Computed values

According to r2SCAN + SOC, half-Heusler TiNiSn in F-43m (remark: The undoped crystal's own electrons and holes change the coefficient by 10 μV/K or more up to 10¹⁹ per cm³ at 600 K and up to 10²⁰ at 900 K, and the second set's often at heavier doping and lower temperature too. Those values, of which some even have their sign reversed, hang on the gap, and on giving electrons and holes the same relaxation time. HSE06 gives these bands a gap of 0.60 eV) has an intrinsic Seebeck coefficient at 300 K of -215 μV K⁻¹, an intrinsic Seebeck coefficient at 600 K of -95 μV K⁻¹ and an intrinsic Seebeck coefficient at 900 K of -58 μV K⁻¹. According to r2SCAN+rVV10, Hg3AsSe4Br in P6_3mc has a F_vib(50 K) of 19 meV per atom, a F_vib(100 K) of 10 meV per atom, a F_vib(200 K) of -22 meV per atom, a F_vib(298 K) of -65 meV per atom, a F_vib(600 K) of -242 meV per atom and a F_vib(1000 K) of -536 meV per atom. According to HSE06 hybrid DFT, Ba2LaCu2NbO8 in I4/mcm has a high-frequency dielectric constant of 4.94, a RI of 2.22, a birefringence δ of 0.165, a sub-bandgap reflectance of 0.144 and a high-frequency polarizability α∞ of 25.7 Å³ per formula unit. At the r2SCAN meta-GGA level, Cu3SbS4 in Pmn21 (at 300 K) shows a third-order force as a percentage of the second-order force for classical thermal displacements of 25, a four-phonon share of heat-carrying phonon scattering in per cent of 17 and a percentage of κ_lat carried by phonon coherences of 4. According to r2SCAN meta-GGA, LiAsF6·H2O in Imma has a F_vib(50 K) of 111 meV per atom, a F_vib(100 K) of 108 meV per atom, a F_vib(200 K) of 99 meV per atom, a F_vib(298 K) of 82 meV per atom, a F_vib(600 K) of -2 meV per atom and a F_vib(1000 K) of -164 meV per atom. At the r2SCAN meta-GGA level, Ba4O3F2 in C2/m shows a u_rms(F) along a at 298 K of 0.132 Å, a F rms displacement from equilibrium along b, ⟨u_b²⟩^(1/2), at 298 K of 0.136 Å and a 298 K rms displacement ⟨u_c²⟩^(1/2) of fluorine atoms of 0.122 Å. At the r2SCAN+U level, InWO4 in P2_1/c shows a computed Eg^dir of 1.30 eV and a computed Eg (with SOC) of 0.93 eV. At the r2SCAN meta-GGA level, Ta2S in Pbcm (at 600 K) (remark: metallic, and in good metals electrons carry most of the heat; the lattice part leaves out scattering by electrons, so may be too high) shows a κL ∥ a (within one 100 nm grain) of 2.9 W/m·K, a lattice thermal conductivity along the b axis within a single 100 nm grain of 4.3 W/m·K and a lattice contribution to the thermal conductivity along c within one grain of size 100 nm of 1.6 W/m·K. At the HSE06 + SOC level, PtGe2Te2Se2 in C2/m shows an intrinsic carrier concentration at 300 K of 3.2e+15 cm^-3, an intrinsic carrier concentration at 600 K of 6.2e+17 cm^-3 and an intrinsic carrier concentration at 900 K of 6e+18 cm^-3. According to r2SCAN+rVV10, cotunnite (plumbous chloride) has an average vibrational frequency of the lead atoms of 58 cm-1 and an average vibrational frequency of the chlorine atoms of 147 cm-1. According to r2SCAN + SOC, SrSbSe2F in P4/nmm (remark: The undoped crystal's own electrons and holes change the coefficient by 10 μV/K or more up to 10¹⁹ per cm³ at 300 K, up to 10¹⁹ at 600 K and up to 10²⁰ at 900 K, and the second set's often at heavier doping and lower temperature too. Those values, of which some even have their sign reversed, hang on the gap, and on giving electrons and holes the same relaxation time. r2SCAN usually makes a gap too narrow. HSE06 gives these bands a gap of 0.06 eV) has an intrinsic conductivity per unit relaxation time (σ/τ) at T = 300 K of 3.4 ×10¹⁸ per Ω m s, an intrinsic conductivity per unit relaxation time (σ/τ) at T = 600 K of 8.1 ×10¹⁸ per Ω m s and an intrinsic conductivity per unit relaxation time (σ/τ) at T = 900 K of 14 ×10¹⁸ per Ω m s. According to r2SCAN+rVV10 and r2SCAN, InSnO2F in P4mm has an electron–LO-phonon coupling constant αe of 2.13, a polaron binding energy for electrons of 99 meV, an electron polaron effective mass of 0.62 m₀, a hole Fröhlich coupling constant of 4.68, a stabilisation energy of the hole polaron of 224 meV and a mean longitudinal optical phonon energy of 45 meV.